RbInCr2O8 (C2/m) by DFT (r2SCAN) => average partial charge on rubidium by Bader partitioning 0.92 e, average partial charge on indium by Bader partitioning 2.10 e, average partial charge on chromium by Bader partitioning 2.21 e, average partial charge on oxygen by Bader partitioning -0.93 e
orthorhombic Sr5Ca2Mg (Pbam, no. 55) by DFT (r2SCAN) => average partial charge on strontium by Bader partitioning 0.82 e, average partial charge on calcium by Bader partitioning -1.02 e, average partial charge on magnesium by Bader partitioning -2.08 e
rhombohedral Ba2Ag15Sn2 (R-3m, no. 166) by DFT (r2SCAN) => average partial charge on barium by Bader partitioning 1.30 e, average partial charge on silver by Bader partitioning -0.18 e, average partial charge on tin by Bader partitioning 0.07 e
trigonal Ba3YRu2O9 (P-3m1, no. 164) by DFT (r2SCAN) => average partial charge on barium by Bader partitioning 1.58 e, average partial charge on yttrium by Bader partitioning 2.17 e, average partial charge on ruthenium by Bader partitioning 1.97 e, average partial charge on oxygen by Bader partitioning -1.21 e
trigonal CsYVCl6 (P312, no. 149) by r2SCAN+U+rVV10 => average partial charge on cesium by Bader partitioning 0.90 e, average partial charge on yttrium by Bader partitioning 2.18 e, average partial charge on vanadium by Bader partitioning 1.45 e, average partial charge on chlorine by Bader partitioning -0.76 e
tetragonal Rh4PdGa3 (P4/mmm, no. 123) by DFT (r2SCAN) => average partial charge on rhodium by Bader partitioning -0.46 e, average partial charge on palladium by Bader partitioning -0.17 e, average partial charge on gallium by Bader partitioning 0.67 e
orthorhombic RbLiNp2Se4 (Cmcm, no. 63) by r2SCAN+rVV10 => average partial charge on rubidium by Bader partitioning 0.81 e, average partial charge on lithium by Bader partitioning 0.87 e, average partial charge on neptunium by Bader partitioning 1.79 e, average partial charge on selenium by Bader partitioning -1.31 e
orthorhombic BaPtCd2 (Cmcm, no. 63) by DFT (r2SCAN) => average partial charge on barium by Bader partitioning 1.23 e, average partial charge on platinum by Bader partitioning -1.20 e, average partial charge on cadmium by Bader partitioning -0.01 e
cubic GdRh3B (Pm-3m, no. 221) by DFT (r2SCAN) => average partial charge on gadolinium by Bader partitioning 1.60 e, average partial charge on rhodium by Bader partitioning -0.51 e, average partial charge on boron by Bader partitioning -0.08 e
rhombohedral Mg2TeS (R3m, no. 160) by r2SCAN+rVV10 => average partial charge on magnesium by Bader partitioning 1.64 e, average partial charge on tellurium by Bader partitioning -1.60 e, average partial charge on sulfur by Bader partitioning -1.69 e
tetragonal Ag8P (I4/mmm, no. 139) by DFT (r2SCAN) => average partial charge on silver by Bader partitioning 0.06 e, average partial charge on phosphorus by Bader partitioning -0.49 e
Tm5In3 (P63/mcm) by DFT (r2SCAN) => average partial charge on thulium by Bader partitioning 1.22 e, average partial charge on indium by Bader partitioning -2.03 e